Relaxed structures from a DFT study of B on Al's site at the Al core of the 90° Shockley partial in AlAs (F-43m)

They can include metastable forms and reference structures, such as a clean host or a free molecule. Learned potentials proposed many of the starting structures, and made any amorphous part.

The defect in the dipole's cell (Al287As288B), relaxed in r2SCAN:
576
Lattice="19.6482 -19.728 0.0167 22.0094 19.728 -0.0284 0 0 16.0645" pbc="T T T"
Al 18.009 -12.725 0.009
As 10.991 -10.262 0.022
As 17.977 -10.26 0.007
Al 20.303 -9.446 0.005
As 20.341 -6.983 0.007
As 27.23 -7.009 0.004
Al 22.661 -6.161 0.004
Al 29.539 -6.227 0.024
Al 8.614 -6.119 0.013
Al 15.714 -6.13 0.002
As 29.604 -3.756 0.02
As 36.276 -3.8 -0.007
As 8.517 -3.663 0.012
As 15.848 -3.671 0.005
As 22.792 -3.696 0.003
Al 3.816 -2.863 0.009
Al 18.21 -2.861 0.004
As 18.575 -0.42 -0.002
Al 1.105 0.42 0.009
Al 8.014 0.419 0.044
As 14.379 2.76 0.044
As 35.476 2.834 0.009
As 21.199 2.876 -0.002
Al 16.641 3.685 0.015
Al 23.527 3.714 -0.005
Al 37.802 3.713 -0.016
As 16.726 6.142 0.012
As 30.654 6.119 0.039
As 23.637 6.173 0.001
Al 19.027 6.971 0.004
Al 25.966 6.991 0.006
Al 32.991 6.978 0.004
As 12.159 9.408 -0.008
As 19.057 9.43 0.008
As 26.002 9.454 0.001
Al 14.458 10.208 0.03
Al 21.358 10.271 -0.002
Al 28.329 10.284 0.012
As 21.32 12.734 -0.007
As 28.302 12.75 -0.006
Al 16.719 13.478 -0.001
Al 23.628 13.565 -0.011
As 23.512 16.026 -0.025
Al 18.883 16.828 -0.023
As 3.441 -0.416 0.066
Al 30.636 3.636 0.1
As 14.43 12.656 0.076
Al 31.919 -3.025 0.232
B 14.03 0.671 0.303
As 32.474 -0.614 0.745
Al 11.965 0.602 1.144
As 12.258 -3.576 1.835
As 34.777 -0.618 1.751
Al 12.195 -6.056 1.944
Al 14.669 -2.722 1.941
As 28.848 -0.478 1.945
As 15.14 -0.259 1.872
Al 24.366 0.428 1.938
As 11.027 2.851 1.873
As 16.98 -16.84 2.011
Al 19.295 -16.009 2.015
As 19.174 -13.551 2.014
As 26.07 -13.529 1.987
Al 14.481 -12.754 2.019
Al 21.489 -12.734 2.011
As 14.477 -10.272 2.013
As 21.452 -10.274 2.011
As 28.34 -10.288 1.996
Al 23.76 -9.45 2.011
Al 30.655 -9.538 2.011
Al 9.83 -9.393 2.033
Al 16.813 -9.434 2.018
As 30.644 -7.101 2.018
As 16.855 -6.962 2.021
As 23.789 -6.992 2.011
As 9.843 -6.9 2.019
Al 19.195 -6.154 2.016
Al 26.099 -6.191 2.009
As 5.034 -3.666 2.025
As 19.33 -3.692 2.022
As 26.195 -3.726 2.004
Al 35.148 -3.052 2.019
Al 21.669 -2.86 2.007
Al 28.502 -2.939 2.019
As 22.014 -0.409 1.989
Al 4.659 0.424 2.043
Al 17.488 0.432 2
Al 39.322 0.435 1.967
As 4.236 2.87 1.994
As 17.777 2.878 2.018
As 24.696 2.877 1.994
Al 34.199 3.591 2.021
Al 20.076 3.709 2.011
Al 27.061 3.682 2.004
Al 6.502 3.75 1.959
Al 13.259 3.769 1.978
As 34.151 6.087 2.003
As 13.312 6.204 1.995
As 20.178 6.165 2.012
As 27.143 6.152 2.01
Al 8.722 6.997 1.952
Al 15.61 6.978 2.017
Al 22.487 7.001 2.009
As 15.614 9.423 2.033
As 22.522 9.462 2.008
As 29.517 9.452 2.021
Al 17.908 10.246 2.016
Al 24.839 10.292 2.008
As 17.867 12.702 2.017
As 24.811 12.757 2
Al 20.156 13.545 2.002
Al 27.134 13.598 2.004
As 20.037 16.006 1.987
Al 22.326 16.851 1.982
As 21.991 19.306 1.981
Al 32.933 -6.316 2.125
Al 7.363 -2.789 2.055
Al 29.488 6.966 2.051
As 7.043 -0.341 2.156
As 31.766 2.782 2.156
As 32.89 -3.877 2.268
Al 31.077 0.411 2.479
As 11.836 -0.372 3.559
Al 11.226 -2.735 3.902
As 38.115 -0.423 3.917
Al 27.698 0.414 3.901
Al 35.738 0.419 3.887
Al 9.91 3.733 3.906
As 9.873 6.19 3.941
As 20.447 -16.847 4.021
Al 22.751 -16.023 4.021
As 15.68 -13.56 4.022
As 22.632 -13.566 4.019
Al 18.007 -12.73 4.021
Al 24.933 -12.746 4.01
As 10.995 -10.268 4.033
As 17.979 -10.266 4.021
As 24.886 -10.293 4.015
Al 27.192 -9.505 4.007
Al 13.32 -9.389 4.012
Al 20.304 -9.45 4.019
As 27.186 -7.062 4.017
As 20.342 -6.988 4.02
As 13.339 -6.897 3.987
Al 29.501 -6.35 4.026
Al 22.659 -6.162 4.017
Al 15.687 -6.073 4.006
Al 8.69 -5.996 4.031
As 29.491 -3.928 4.011
As 36.283 -3.776 4.049
As 22.784 -3.701 4.015
As 15.778 -3.587 4
As 8.729 -3.48 4.031
Al 3.796 -2.87 4.022
Al 25.103 -2.881 4.009
Al 18.176 -2.842 4.02
As 3.453 -0.417 4.007
As 25.396 -0.424 3.98
Al 1.13 0.426 3.993
Al 14.098 0.418 4.015
Al 20.884 0.424 4.014
As 28.214 2.838 4.035
As 14.341 2.883 3.989
As 21.209 2.875 4.015
As 35.454 2.862 4.009
As 7.591 3.007 3.983
Al 16.636 3.694 4.018
Al 23.537 3.71 4.006
Al 37.798 3.706 3.985
As 16.729 6.151 4.026
As 23.649 6.175 4.012
Al 12.165 6.987 4.002
Al 19.03 6.974 4.02
Al 25.979 7.003 4.015
Al 32.993 6.968 4.018
As 12.155 9.429 4.015
As 19.057 9.431 4.02
As 26.025 9.476 4.012
Al 14.465 10.196 4.048
Al 21.357 10.27 4.017
Al 28.356 10.326 4.021
As 21.317 12.731 4.01
As 28.365 12.813 4.006
Al 16.721 13.493 4.033
Al 23.623 13.561 4.005
As 23.499 16.019 3.992
Al 18.88 16.85 3.985
As 18.525 -0.4 4.054
As 30.65 6.113 4.082
As 14.448 12.634 4.091
Al 8.06 0.603 4.25
Al 30.623 3.63 4.151
Al 31.7 -3.05 4.272
As 31.184 -0.629 4.806
Al 10.405 0.591 5.306
As 28.871 -0.625 5.782
As 34.806 -0.482 5.927
Al 39.304 0.424 5.934
As 10.998 2.918 5.92
As 16.961 -16.849 6.023
Al 19.283 -16.018 6.027
As 19.166 -13.557 6.032
As 26.071 -13.531 6.029
Al 14.516 -12.713 6.029
Al 21.483 -12.741 6.029
As 21.443 -10.28 6.03
As 28.345 -10.297 6.011
As 14.492 -10.242 6.016
Al 23.752 -9.46 6.022
Al 30.653 -9.521 6.042
Al 9.831 -9.396 6.04
Al 16.822 -9.412 6.021
As 23.773 -7.004 6.028
As 9.843 -6.904 6.035
As 16.855 -6.942 6.01
Al 26.084 -6.22 6.027
Al 19.197 -6.148 6.024
Al 12.19 -6.048 6.015
As 26.155 -3.766 6.027
As 5.013 -3.697 6.02
As 19.328 -3.69 6.021
As 12.25 -3.56 6.008
Al 28.465 -3.048 6.009
Al 21.668 -2.861 6.022
Al 35.124 -2.949 6.038
Al 7.329 -2.806 6.02
As 22.009 -0.411 6.021
Al 24.336 0.44 6.002
As 4.229 2.876 6.016
As 17.753 2.868 6.03
As 24.678 2.887 6.022
Al 6.507 3.749 6.015
Al 13.276 3.726 6.001
Al 20.065 3.696 6.022
Al 27.031 3.705 6.02
As 13.296 6.176 6.009
As 20.177 6.158 6.026
As 27.133 6.169 6.029
As 34.199 6.167 6.025
Al 8.73 6.981 5.963
Al 15.597 6.969 6.036
Al 22.487 6.991 6.021
As 22.521 9.453 6.022
As 29.512 9.467 6.035
Al 17.91 10.236 6.03
Al 24.838 10.28 6.02
As 17.877 12.688 6.029
As 24.803 12.742 6.012
Al 20.159 13.553 6.016
Al 27.123 13.575 6.008
As 20.038 16.017 5.997
Al 22.329 16.859 5.998
As 22.008 19.319 5.969
As 30.643 -7.079 6.053
Al 32.943 -6.308 6.111
Al 14.66 -2.776 6.06
As 6.76 -0.407 6.087
Al 4.486 0.415 6.054
Al 17.373 0.424 6.077
Al 34.277 3.702 6.052
Al 29.476 6.988 6.065
As 15.611 9.417 6.055
As 32.908 -3.866 6.198
As 14.993 -0.335 6.175
As 31.945 2.835 6.175
Al 32.593 0.454 6.49
As 10.242 -0.405 7.629
Al 10.84 -2.782 7.925
Al 27.929 0.418 7.917
Al 35.963 0.399 7.888
Al 9.892 3.752 7.932
As 20.439 -16.85 8.036
Al 22.742 -16.023 8.036
As 22.638 -13.561 8.035
As 15.682 -13.55 8.041
Al 18.007 -12.716 8.041
Al 24.93 -12.706 8.025
As 24.902 -10.255 8.03
As 17.972 -10.247 8.039
Al 27.216 -9.471 8.02
Al 13.325 -9.417 8.029
Al 20.3 -9.44 8.038
As 20.333 -6.976 8.041
As 27.232 -7.013 8.034
As 13.366 -6.944 8.003
Al 22.655 -6.156 8.037
Al 8.613 -6.121 8.046
Al 15.713 -6.126 8.035
As 36.277 -3.798 8.026
As 8.521 -3.666 8.043
As 15.84 -3.669 8.037
As 22.782 -3.691 8.037
Al 3.818 -2.861 8.038
Al 18.203 -2.861 8.04
Al 25.108 -2.866 8.027
As 18.566 -0.419 8.039
As 25.541 -0.417 7.956
As 38.267 -0.432 7.975
Al 1.105 0.42 8.041
Al 7.952 0.401 8.047
Al 20.886 0.426 8.022
As 35.477 2.835 8.042
As 7.635 2.874 8.001
As 21.197 2.877 8.035
As 28.241 2.859 8.007
As 14.415 3.014 8.033
Al 23.525 3.715 8.03
Al 37.804 3.715 8.017
Al 16.695 3.759 8.042
As 9.861 6.197 7.974
As 16.759 6.2 8.044
As 23.638 6.173 8.034
Al 12.164 6.974 8.018
Al 19.054 7.003 8.037
Al 25.966 6.99 8.039
Al 32.99 6.978 8.036
As 12.158 9.414 8.026
As 19.069 9.455 8.041
As 26.002 9.454 8.034
Al 21.369 10.284 8.031
Al 28.329 10.283 8.044
As 21.325 12.744 8.025
As 28.301 12.748 8.025
Al 16.72 13.48 8.032
Al 23.633 13.57 8.021
As 23.514 16.029 8.007
Al 18.884 16.83 8.01
As 10.99 -10.26 8.053
Al 29.542 -6.233 8.058
As 29.605 -3.761 8.053
As 3.442 -0.414 8.095
Al 30.634 3.636 8.132
As 30.653 6.119 8.071
Al 14.458 10.211 8.064
As 14.43 12.659 8.109
Al 31.92 -3.027 8.265
Al 13.99 0.618 8.3
As 32.475 -0.616 8.777
Al 11.657 0.594 9.366
As 34.777 -0.619 9.783
As 12.256 -3.573 9.885
As 10.972 2.918 9.938
As 16.982 -16.839 10.044
Al 19.298 -16.008 10.046
As 19.176 -13.549 10.044
As 26.071 -13.53 10.018
Al 21.491 -12.734 10.042
As 14.476 -10.269 10.044
As 21.452 -10.273 10.041
As 28.341 -10.288 10.028
Al 23.761 -9.451 10.04
As 23.788 -6.992 10.04
Al 26.099 -6.193 10.038
Al 12.191 -6.054 9.981
As 26.194 -3.728 10.033
Al 21.659 -2.856 10.044
Al 28.501 -2.941 10.049
Al 14.694 -2.796 10.038
As 28.846 -0.479 9.974
As 21.999 -0.405 10.035
Al 24.355 0.428 9.976
Al 39.326 0.435 10.001
As 4.231 2.868 10.024
As 24.692 2.877 10.029
Al 6.496 3.75 9.986
Al 20.07 3.706 10.048
Al 27.059 3.681 10.037
Al 13.236 3.784 10.016
As 34.151 6.088 10.035
As 13.299 6.22 10.046
As 20.18 6.165 10.045
As 27.142 6.151 10.043
Al 8.722 6.998 9.983
Al 22.488 7 10.043
As 22.523 9.462 10.041
Al 17.908 10.25 10.05
Al 24.84 10.291 10.041
As 24.811 12.756 10.033
Al 20.158 13.548 10.035
Al 27.133 13.596 10.035
As 20.039 16.008 10.019
Al 22.327 16.852 10.014
As 21.997 19.308 10.017
Al 14.481 -12.752 10.05
Al 30.659 -9.546 10.054
Al 9.829 -9.395 10.066
Al 16.809 -9.423 10.054
As 30.646 -7.107 10.055
As 9.842 -6.904 10.053
As 16.844 -6.947 10.066
Al 19.188 -6.147 10.053
As 5.032 -3.668 10.055
As 19.317 -3.683 10.065
Al 35.149 -3.052 10.052
Al 7.36 -2.793 10.084
Al 4.654 0.423 10.077
Al 17.529 0.411 10.085
As 17.77 2.87 10.051
Al 34.2 3.591 10.053
Al 15.605 6.981 10.052
Al 29.487 6.965 10.083
As 15.613 9.426 10.068
As 29.516 9.45 10.054
As 17.868 12.705 10.05
Al 32.934 -6.318 10.159
As 15.251 -0.402 10.168
As 7.035 -0.344 10.19
As 31.766 2.782 10.187
As 32.891 -3.878 10.301
Al 31.076 0.411 10.508
As 11.799 -0.4 11.683
As 38.116 -0.423 11.949
Al 27.699 0.413 11.931
Al 35.738 0.419 11.919
Al 24.934 -12.747 12.043
As 24.886 -10.294 12.046
Al 20.304 -9.45 12.05
Al 27.191 -9.505 12.039
Al 13.319 -9.392 12.045
As 27.186 -7.062 12.047
As 13.338 -6.903 12.023
Al 22.659 -6.163 12.048
As 29.491 -3.927 12.042
As 22.785 -3.702 12.045
Al 25.103 -2.883 12.039
Al 11.199 -2.765 11.957
As 25.398 -0.425 12.01
Al 1.138 0.425 12.031
As 14.324 2.864 12.017
As 35.455 2.862 12.04
As 7.566 3.007 12.022
Al 23.534 3.709 12.041
Al 37.799 3.706 12.017
Al 9.868 3.772 11.964
As 9.862 6.218 11.989
As 23.648 6.174 12.047
Al 25.977 7.002 12.048
As 26.023 9.474 12.046
Al 21.355 10.268 12.049
As 21.316 12.729 12.043
As 28.36 12.809 12.039
Al 23.622 13.56 12.038
As 23.5 16.019 12.024
Al 18.88 16.849 12.018
As 20.449 -16.848 12.053
Al 22.754 -16.025 12.056
As 15.68 -13.56 12.052
As 22.634 -13.568 12.05
Al 18.008 -12.73 12.051
As 10.994 -10.27 12.066
As 17.979 -10.266 12.051
As 20.342 -6.989 12.051
Al 29.501 -6.35 12.058
Al 15.686 -6.079 12.079
Al 8.684 -6.006 12.064
As 36.283 -3.778 12.082
As 15.771 -3.597 12.117
As 8.712 -3.492 12.066
Al 3.797 -2.869 12.054
Al 18.166 -2.835 12.072
As 3.465 -0.415 12.052
Al 20.884 0.423 12.08
As 28.214 2.838 12.066
As 21.205 2.874 12.053
Al 16.621 3.683 12.051
As 16.722 6.142 12.058
As 30.65 6.112 12.114
Al 12.169 6.971 12.066
Al 19.023 6.969 12.051
Al 32.993 6.967 12.05
As 12.157 9.417 12.063
As 19.054 9.427 12.053
Al 14.464 10.193 12.085
Al 28.354 10.322 12.054
As 14.448 12.632 12.127
Al 16.72 13.491 12.067
As 18.527 -0.394 12.157
Al 14.062 0.405 12.177
Al 30.623 3.629 12.183
Al 31.7 -3.05 12.303
Al 8.047 0.606 12.286
As 31.185 -0.628 12.835
Al 10.368 0.584 13.38
As 28.873 -0.624 13.813
As 10.972 2.917 13.948
As 28.341 -10.287 14.05
As 14.494 -10.247 14.048
Al 28.465 -3.046 14.039
As 34.805 -0.483 13.959
Al 24.351 0.438 14.038
Al 39.304 0.423 13.966
Al 8.722 6.993 14.01
As 24.801 12.74 14.044
Al 20.156 13.549 14.049
Al 27.122 13.575 14.041
As 20.038 16.014 14.03
Al 22.328 16.857 14.03
As 22.008 19.317 14.002
As 16.961 -16.849 14.055
Al 19.284 -16.02 14.06
As 19.167 -13.559 14.062
As 26.067 -13.529 14.067
Al 14.516 -12.717 14.061
Al 21.483 -12.743 14.06
As 21.444 -10.283 14.06
Al 23.752 -9.461 14.053
Al 30.651 -9.518 14.079
Al 9.83 -9.399 14.074
Al 16.826 -9.426 14.058
As 30.642 -7.076 14.087
As 16.866 -6.962 14.057
As 23.774 -7.006 14.058
As 9.841 -6.909 14.068
Al 32.942 -6.308 14.144
Al 19.203 -6.153 14.06
Al 26.085 -6.221 14.058
Al 12.19 -6.061 14.051
As 26.157 -3.767 14.056
As 5.009 -3.697 14.054
As 19.337 -3.696 14.057
As 12.241 -3.579 14.051
Al 21.675 -2.865 14.057
Al 35.124 -2.949 14.07
Al 7.324 -2.806 14.057
As 22.033 -0.418 14.062
Al 4.506 0.413 14.103
As 4.228 2.874 14.056
As 17.737 2.863 14.065
As 24.681 2.886 14.054
Al 13.276 3.635 14.071
Al 20.053 3.691 14.056
Al 27.033 3.705 14.052
Al 34.277 3.701 14.083
Al 6.503 3.75 14.06
As 13.303 6.107 14.066
As 20.168 6.152 14.058
As 27.134 6.168 14.062
As 34.199 6.165 14.057
Al 15.588 6.948 14.071
Al 22.481 6.987 14.054
Al 29.476 6.987 14.098
As 15.607 9.399 14.09
As 22.517 9.45 14.054
As 29.511 9.466 14.068
Al 17.904 10.226 14.063
Al 24.835 10.278 14.053
As 17.875 12.679 14.063
As 32.907 -3.865 14.231
Al 14.619 -2.714 14.162
As 6.791 -0.402 14.156
Al 17.29 0.429 14.162
As 31.945 2.835 14.206
As 14.836 -0.23 14.464
Al 32.592 0.454 14.521
As 10.324 -0.393 15.687
Al 27.938 0.418 15.95
Al 35.961 0.399 15.919
As 13.37 -6.952 16.036
Al 10.836 -2.789 15.953
As 25.555 -0.419 15.988
As 38.265 -0.434 16.005
Al 20.893 0.425 16.047
As 7.65 2.884 16.042
As 28.244 2.859 16.039
Al 9.913 3.753 15.978
As 9.863 6.198 16.012
Al 12.167 6.967 16.045
As 20.438 -16.85 16.07
Al 22.741 -16.023 16.073
As 15.682 -13.552 16.073
As 22.635 -13.561 16.069
Al 24.926 -12.704 16.061
As 24.899 -10.254 16.064
Al 27.212 -9.466 16.057
Al 13.327 -9.423 16.062
Al 25.115 -2.868 16.059
